Calculated properties

| formula | symmetry | system | method | remark | ionization potential (IP) [eV] |
|---|---|---|---|---|---|
| (010) Cu$_3$Nb$_2$O$_8$ surface | P$\bar{1}$, #2 | film thickness 9.6 Å | HSE06 | not the ground state | 2.68 |
| Fr$_2$Se | - | slab model of the (110) surface, approximately 15 Å thick, with Cs on the outermost Fr sites | TM | - | 3.10 |